Simulation summary

crystal & space group & theory & formation enthalpy [eV atom⁻¹] \\
\hline
Cs3Mg2HgF9 & P-3m1 & r2SCAN & -3.06 \\
orthorhombic La$_{2}$RhIr$_{4}$B$_{4}$ & Fmmm & r2SCAN & -0.79 \\
LaNi4Au & F-43m & r2SCAN & -0.22 \\
hexagonal LaNpBr$_{6}$ & P$\bar{6}$ & r2SCAN+U & -2.14 \\
tetragonal Sc$_{2}$PdAu & P4/mmm & r2SCAN & -0.88 \\
trigonal Zr$_{3}$TeI$_{7}$ & P3m1 & r2SCAN+rVV10 & -1.10 \\
TaNbFe2 & Fm-3m & r2SCAN & 0.01 \\
Mg2PaN3 & Immm & r2SCAN & -1.42 \\
hexagonal NaSrPt$_{6}$B$_{2}$ & P6/mmm & r2SCAN & -0.62 \\
monoclinic Sr$_{2}$BiAlO$_{6}$ & P2$_{1}$/c & r2SCAN & -2.48 \\
orthorhombic LaAg$_{6}$Al$_{6}$ & Immm & r2SCAN & -0.21 \\
tetragonal CaFeSnF$_{6}$ & P4$_{2}$nm & r2SCAN+U & -2.97 \\
tetragonal CdFeNpO$_{6}$ & P4$_{2}$nm & r2SCAN+U & -1.96 \\
monoclinic Na$_{2}$Li$_{2}$NpO$_{4}$ & C2/m & r2SCAN & -2.40 \\
triclinic Ba$_{10}$Y$_{5}$Cu$_{15}$O$_{33}$ & P$\bar{1}$ & r2SCAN & -2.08 \\
trigonal CsSrPuCl$_{6}$ & P$\bar{3}$1c & r2SCAN+U & -2.54 \\
Ti8IrSi2 & C2/m & r2SCAN & -0.51 \\
tetragonal Pt$_{4}$Si & I4/m & r2SCAN & -0.37 \\
monoclinic VCrP$_{4}$ & Cm & r2SCAN & -0.49 \\
orthorhombic V$_{6}$MoIr & Amm2 & r2SCAN & -0.33 \\
rhombohedral Ca$_{3}$Cu$_{2}$Ga$_{7}$ & R$\bar{3}$m & r2SCAN & -0.42 \\
orthorhombic La$_{5}$SbS$_{4}$ & Immm & r2SCAN+rVV10 & -2.23 \\
DyGa3 & Pm-3m & r2SCAN & -0.56 \\
tetragonal Hf$_{2}$NbFe$_{5}$B$_{2}$ & P4/mbm & r2SCAN & -0.25 \\
CaMgMnCl6 & P42nm & r2SCAN+U & -2.14 \\
tetragonal LaYInGa & P4mm & r2SCAN & -0.63 \\
monoclinic Rb$_{2}$Ag$_{2}$MgBr$_{6}$ & C2/m & r2SCAN+rVV10 & -1.29 \\
CsTc3Se4Br2 & P21/c & r2SCAN+rVV10 & -0.94 \\
rhombohedral BiBr$_{6}$K$_{2}$Rb & #146 & r2SCAN+rVV10 & -1.52 \\
Ba3SrAm2Ir2O12 & P-4 & r2SCAN & -2.47 \\
orthorhombic YNi$_{5}$Al$_{7}$ & Imm2 & r2SCAN & -0.61 \\
tetragonal Sc$_{2}$ZrGaN & P4/mmm & r2SCAN & -1.19 \\